{"compound": "second transition state (TS2) in the mechanism by which H3PO4 cleaves the Sc–N bond of Sc(OH)F(H2O)-NHSc(OH)2(H2O) (a cluster representing ScN) in water", "system": "3 further explicit waters, etchant at 1 mol/L, a path on which the metal first binds the new group; at this point: Sc-N breaks and H transfer", "method": "ωB97M-V/SMD//B3LYP-D4", "Sc-N Wiberg bond order (bond to the leaving group)": 0.12, "partial charge on the central Sc from IAO population analysis [e]": 1.42, "IAO atomic charge on the departing N atom [e]": -1.01}